[PET-MAD-S 1.6 (machine-learned potential)] cadmoselite (cadmium selenide) (remark: without LO-TO splitting): top zone-centre optical mode = 183 cm-1
[PET-MAD-S 1.6 (machine-learned potential)] Hf4C3N (Pm-3m): aggregate compressional wave velocity VP = 5.952 km s⁻¹, shear sound speed (polycrystalline) = 3.700 km s⁻¹, ΘD (elastic) = 526.6 K
[r2SCAN meta-GGA] In₂PAs (P4̄m2): polycrystalline shear modulus in the Voigt-Reuss-Hill approximation = 31.50 GPa, aggregate Young's modulus Y (VRH) = 81.01 GPa, elastic modulus C11 = 112.2 GPa, elastic modulus C12 = 27.73 GPa, elastic modulus C13 = 49.26 GPa
[HSE06@PBE] Ga2S3 (Cc), on the lattice of Ga2Se3: calculated minimum direct energy gap = 2.404 eV; vs experiment: unstrained Ga2S3 (α, monoclinic, Cc): optical gap 3.44 eV
[SevenNet-l3i5 (machine-learned potential)] Nb₂TaCP₂ (Cm): lowest Γ-point phonon frequency excluding acoustic modes (imaginary reported as negative) = 106.0 cm-1
[DFT (PBEsol)] GeSi₅C₂ (R3m), (0001) in-plane biaxial strain of -1%: average DOS within approximately ±0.2 eV of the Fermi level = 0.260 states/eV per atom, direction-averaged in-plane stress σip (positive for tension) = -2.340 GPa
[PBE+D3(BJ)] Sn4S5Se3 (P3m1), +1% biaxial strain in the (0001) plane: me* = 0.33 mₑ
[DFT (PBE)] Cd₂SeS (P4̄m2): cell parameter a = 4.289 Å, length of lattice vector c = 6.068 Å, ρ = 4.997 g cm⁻³, average nearest-neighbor distance = 2.606 Å
[HSE06 hybrid DFT] AlFeO₃ (R32), at 4 GPa: calculated VBM–CBM gap = 3.92 eV
[DFT (PBE)] TlLa₃ (Pm3̄m), (001) in-plane biaxial strain of +1%: average DOS within approximately ±0.2 eV of the Fermi level = 1.293 states/eV per atom
[DFT (PBEsol)] Pt₂SbAs (P6̄m2), (0001) in-plane biaxial strain of +1%: cell volume per atom = 19.4 Å³/atom
[LDA (VWN)] InPtZn (Imma), -1.2% uniaxial strain along [001]: average DOS within approximately ±0.2 eV of the Fermi level = 0.332 states/eV per atom